Simulation summary

Compound, Symmetry, Functional, Formation energy [eV per atom]
WV₈In₇O₃₂, "C2/m, #12", HSEsol, -2.15
PbFe₆Ge, "P4/mmm, #123", r2SCAN, 0.19
SnZrNi₂, "Fm3̄m, #225", r2SCAN, -0.49
CoSrN, "P4₂/mmc, #131", r2SCAN, -0.58
Ba15MoP48, P1, r2SCANh, -0.76
Cu₉Mn₃Gd₂P₇, "P6̄, #174", r2SCAN, -0.57
UCuSb2, P21/m, r2SCAN, -0.46
Hf2Ti2N3, R-3m, r2SCAN, -1.69